BCl₄Rb [#88] / time-dependent LDA / TDDFT principal electron energy-loss peak position 23.1 eV